Calculated properties

| Formula | Space group | System | Functional | Remark | Result |
|---|---|---|---|---|---|
| Zr3CN2 | P-3m1 | - | LAK | doubtful: it includes the strain energy of another functional's geometry | formation enthalpy -1.45 eV/atom |
| La₄PTe₂O | #10 | - | r2SCAN meta-GGA | - | ρ 6.384 g/cm3; mean nearest-neighbor separation 2.891 angstrom; unit-cell parameter a 7.219 angstrom; lattice parameter b 4.220 angstrom; unit-cell edge length c 7.721 angstrom; conventional-cell β 108.4 deg |
| Ir7Hg | Fm-3m | -1.5% biaxial strain in the (111) plane | DFT (PBEsol) | - | volume 14.4 Å³/atom |
| SrMnSO6 | P312 | - | DFT-LDA | doubtful: it includes the strain energy of another functional's geometry | formation enthalpy -2.10 eV/atom |
| CaSr₂B₆O₁₂ | #148 | - | MACE-MPA-0 (machine-learned potential) | - | G_Hill 26.98 GPa; VRH-averaged elastic modulus E 69.85 GPa; C11 157.6 GPa; C12 55.72 GPa; C13 20.86 GPa; C33 63.79 GPa |
| CSe₂ | #164 | - | LAK | - | density of states within about 0.2 eV of the Fermi energy 0.571 states/eV per atom; avg. Fermi velocity vF 6.175 10⁵ m/s |
| cubic perovskite TaCsO₃ | - | - | r2SCAN+SOC | - | calculated energy gap 1.99 eV |
| OsGaO4 | P21/c | -0.5% biaxial strain in the (100) plane | vdW-DF-cx | - | density of states within about 0.4 eV of the Fermi energy 0.548 states/eV per atom |
| In2GaAl2P5 | I-4m2 | - | HSE06 hybrid DFT | - | calculated minimum direct band gap 2.213 eV; hole conductivity effective mass (directional harmonic mean) 0.276 m_e |
| Fe₃Al₂Ge | #166 | - | DFT (PBEsol) | not the ground state | volume 12.6 Å³/atom |
| GaZn₃Y₄ | #166 | under 1 GPa pressure | r2SCAN meta-GGA | - | relative change in volume ΔV/V0 -1.444 % |
| CuNi4In | P-6m2 | - | SevenNet-l3i5 (machine-learned potential) | - | lowest optical phonon frequency at Γ (imaginary shown as negative) -99.53 cm⁻¹ |
| ZnCa₂O₃ | #164 | - | RPA@r2SCAN | doubtful: it includes the strain energy of another functional's geometry | formation enthalpy -2.66 eV/atom |
| AlGaPd₂Cd₄ | #187 | -1.2% biaxial strain parallel to (0001) | DFT (PBEsol) | doubtful | E_strain 3.282 meV/atom |
| InGa₂B₂Bi₅ | #160 | +3.6% biaxial strain parallel to (0001) | r2SCAN meta-GGA | doubtful | E_strain 19.32 meV/atom |
| GaCdZnLiSe₄ | #82 | +2.25% equibiaxial strain in (110), other strain components zero | DFT (PBEsol) | - | electron effective mass 0.13 m_e |